Simulation summary

| Compound | Space group | Theory | m*/m_band (Gutzwiller approximation) |
|---|---|---|---|
| Ni2GaO4 | Fd-3m | r²SCAN+Gutzwiller | 1.49 |